When a (100) slab of TiSiO4 (titanium orthosilicate) (space group Cmmm) (15.7-Å-thick slab) is calculated with r2SCAN, the E_vac − E_CBM is 6.50 eV.

We ran r2SCAN on a (010) slab of V2O5 (vanadia) (space group Pmmn) (17.4-Å-thick slab) and found that its E_vac − E_CBM is 5.73 eV. In the lab, V2O5 (Pmmn) shows an electron affinity of 6.46 eV.